Computed values

At the r2SCAN-D4/SMD//B3LYP-D4 with no outer waters level, the complex formation equilibrium [Y(H2O)8]³⁺ + C3H2O4²⁻ ⇄ [Y(C3H2O4)(H2O)5]⁺ + 3 H2O in aqueous medium (ligand, in any protonation state: malonate) (remark: the same calculation in ωB97M-V/SMD missed its lab check; the method's mean absolute error on like measurements is 8.8 log units) shows a log K for binding at 25 °C of 14.6.

At the PBE0-D3(BJ)/SMD//B3LYP-D4 with 12 explicit outer waters level, the aqueous equilibrium [Hg(H2O)6]²⁺ + C3H3N2⁻ ⇌ [Hg(C3H4N2)(OH)(H2O)2]⁺ + 3 H2O (ligand, in any protonation state: imidazole) (remark: the same calculation in ωB97M-V/SMD missed its lab check; the method's mean absolute error on like measurements is 2.2 log units) shows a log K for binding at 25 °C of 21.9.

According to PBE0-D3(BJ)/SMD//B3LYP-D4 with no outer waters, the aqueous equilibrium [Ce(H2O)8]³⁺ + C6H4O2²⁻ ⇌ [Ce(C6H4O2)(H2O)7]⁺ + H2O (ligand, in any protonation state: catecholate) (remark: the same calculation in ωB97M-V/SMD missed its lab check; the method's mean absolute error on like measurements is 8.8 log units) has a log K for binding at 25 °C of 24.1.

At the ωB97M-V/SMD//B3LYP-D4 with 12 explicit outer waters level, complex formation in water (C2H4NO2⁻ + [Ga(H2O)6]³⁺ ⇌ [Ga(C2H4NO2)(H2O)4]²⁺ + 2 H2O) (ligand, in any protonation state: acetohydroxamate) (remark: this method missed its lab check; the method's mean absolute error on like measurements is 1.8 log units) shows a log K for binding at 25 °C of 12.2 and a standard reaction free energy ΔG° at 25 °C of -69.4 kJ/mol.

According to ωB97M-V/SMD//B3LYP-D4 with 12 explicit outer waters, the aqueous equilibrium [ZnF3(H2O)2]⁻ + F⁻ ⇌ [ZnF4]²⁻ + 2 H2O (remark: this method missed its lab check; the method's mean absolute error on like measurements is 1.8 log units) has a log K for binding at 25 °C of -3.7 and a standard reaction free energy ΔG° at 25 °C of 21.4 kJ/mol.

According to r2SCAN-D4/SMD//B3LYP-D4 with 12 explicit outer waters, the aqueous equilibrium [Mg(H2O)6]²⁺ + C2H4NO2⁻ ⇌ [Mg(C2H4NO2)(H2O)4]⁺ + 2 H2O (ligand, in any protonation state: glycinate) (remark: the same calculation in ωB97M-V/SMD missed its lab check; the method's mean absolute error on like measurements is 1.9 log units) has a log K for binding at 25 °C of 4.7.

At the LC-ωPBE-D3(BJ)/SMD//B3LYP-D4 with no outer waters level, the complexation equilibrium [Cu(H2O)4]⁺ + C2H2N3⁻ ⇄ [Cu(C2H3N3)(OH)] + 3 H2O in water (ligand, in any protonation state: 1,2,4-triazole) (remark: the same calculation in ωB97M-V/SMD missed its lab check; the method's mean absolute error on like measurements is 8.8 log units) shows a log K for binding at 25 °C of 16.4.

At the ωB97M-V/SMD//B3LYP-D4 with no outer waters level, the substitution of C6H5O⁻ for H2O in aqueous [Al(H2O)6]³⁺ to form [Al(C6H5O)(H2O)5]²⁺ (ligand, in any protonation state: phenolate) (remark: this method missed its lab check; the method's mean absolute error on like measurements is 8.1 log units) shows a log K for binding at 25 °C of 16.7 and a standard reaction free energy ΔG° at 25 °C of -95.5 kJ/mol.

According to ωB97M-V/SMD//B3LYP-D4 with 12 explicit outer waters plus a DLPNO-CCSD(T) correction found without them, [Ir(NH3)(H2O)5]³⁺ + NH3 ⇌ [Ir(NH3)2(H2O)4]³⁺ + H2O in water (remark: the same calculation in ωB97M-V/SMD missed its lab check; the method's mean absolute error on like measurements is 2.3 log units) has a log K for binding at 25 °C of 12.0.

At the ωB97M-V/C-PCM//B3LYP-D4 with no outer waters level, the aqueous-phase ligand substitution step [Ni(NH3)5(H2O)]²⁺ + NH3 ⇄ [Ni(NH3)6]²⁺ + H2O (remark: the same calculation in ωB97M-V/SMD missed its lab check) shows a log K for binding at 25 °C of 1.5.

According to ωB97M-V/SMD//B3LYP-D4 with no outer waters, the reaction [Co(H2O)6]²⁺ + C2H2O2S²⁻ ⇌ [Co(C2H2O2S)(H2O)4] + 2 H2O in aqueous solution (ligand, in any protonation state: thioglycolate) (remark: this method missed its lab check; the method's mean absolute error on like measurements is 8.1 log units) has a log K for binding at 25 °C of 21.4 and a standard reaction free energy ΔG° at 25 °C of -122.0 kJ/mol.

At the ωB97M-V/SMD//B3LYP-D4 with 12 explicit outer waters level, complex formation in water (HO2⁻ + [Bi(H2O)8]³⁺ ⇌ [Bi(H2O2)(OH)(H2O)4]²⁺ + 3 H2O) (ligand, in any protonation state: peroxide) (remark: this method missed its lab check; the method's mean absolute error on like measurements is 1.8 log units) shows a log K for binding at 25 °C of 6.6 and a standard reaction free energy ΔG° at 25 °C of -37.7 kJ/mol.